Calculated properties

## ZnPdLa (space group #189)
r²SCAN results
cell volume per atom: 21.8 Å³ per atom

## FeCr₄V₅ (space group #123)
r²SCAN results
average spin moment per Fe atom including induced moments: 1.99 Bohr magnetons

## Au₂Pt (space group #164)
r²SCAN results
G: 36.5 GPa
elastic modulus (E): 103 GPa
ν: 0.41
crystal density: 19.6 g/cm^3
inverse volume compressibility: 191 GPa
Ranganathan–Ostoja-Starzewski anisotropy index: 1.2

## Zn₃Ti₂Hf (space group #164)
r²SCAN results
G: 54.7 GPa
elastic modulus (E): 143 GPa
ν: 0.31
crystal density: 8.10 g/cm^3
inverse volume compressibility: 124 GPa
Ranganathan–Ostoja-Starzewski anisotropy index: 3.2